Calculated properties

## amorphous InGaZnO4 (cooled at 3 K/ps), H atom (of a hydroxyl; nearest O at 0.974 and 2.20 Å; its O has In at 2.19 Å (which has 5 O), In at 2.19 Å (6 O), In at 2.30 Å (5 O)) at an O vacancy holding two H (charge +2; as one H on metal and a hydroxyl; the missing O was bonded to 2 In and 1 Zn; nearest metals In at 2.1 Å, Zn at 2.1 Å, In at 2.2 Å, Ga at 2.9 Å and Zn at 3.4 Å)
HSE06 on r²SCAN geometries results
remark: such values missed their lab check, which had only other elements; a learned potential made the glass
NQCC C_Q for ²H: 0.277 MHz
quadrupole asymmetry parameter η: 0.05

## H-terminated Si(100)-(2×1) (one H per dimer atom), C atom (in C6H15O3Si; bonded to 2 H, O and C; one of 3 alike) of the adsorbed product of the step Si-H* + Si(OEt)4 → Si-Si(OEt)3* + EtOH, coverage 0.85 per nm²
r²SCAN ΔSCF on r²SCAN+rVV10 geometries results
remark: not checked against measurements; the product may have lower forms
core-level C 1s binding-energy shift (relative to C bonded to 2 H, O and C in gaseous Si(OEt)4): -0.94 eV
initial-state part of the C 1s shift (relative to C bonded to 2 H, O and C in gaseous Si(OEt)4): 0.50 eV
final-state (screening) part of the C 1s shift (relative to C bonded to 2 H, O and C in gaseous Si(OEt)4): -1.44 eV

## the gas-phase protolysis SiH3N(CH3)2 + HI → SiH2IN(CH3)2 + H2
ωB97X-D3(BJ) results
activation entropy ΔS‡ at 298 K and 1 bar for the singlet pathway from isolated reactants: -148.7 J/(mol K)
zero-point energy correction to the activation enthalpy from separated reactants (singlet pathway): 7.6 kJ/mol

## aqueous cleavage of the Si-H bond of SiH-H on an edge of a ten-atom cage cut from silicon and capped with H, as on a (100) face (a cluster model of silicon) by OH⁻, 3 further explicit waters, etchant at 1 mol/L, associative path
ωB97M-V/SMD//B3LYP-D4 results
remark: this method missed its lab check
ΔG‡ at 25 °C (maximum rise in G from the reactants or any prior minimum): 64.7 kJ/mol
log₁₀(k_TST/s⁻¹) per bond (25 °C, [etchant] = 1 M): 1.5
common logarithm of the per-bond second-order rate constant k_2 in L mol⁻¹ s⁻¹ (Eyring theory, 25 °C, infinite dilution): 1.5